Crystal & System & Functional & Remark & Log10 of the rate of crossing the barrier in s⁻¹ (from the gas at 1 Torr, per free site, 25 °C) & Log10 of the rate of crossing the barrier in s⁻¹ (from the gas at 1 Torr, per free site, 250 °C) & Log10 of the rate of crossing the barrier in s⁻¹ (from the gas at 1 Torr, per free site, 600 °C) \\
\hline
α-cristobalite SiO2(101) surface with 4.9 single silanols/nm² & etch step (*O)3Si(CH3) + CF3(g) → (*O)3Si(CH2•) + CHF3(g) (CF3• taking H), computational cell spanning 1.63 nm² in the surface plane & transition-state theory on RPBE//r²SCAN+rVV10 & r2SCAN+rVV10 missed its lab check on barriers; a barrierless path may exist; semilocal DFT tends to lower or remove radicals' barriers & -7.4 & -3.4 & -1.0 \\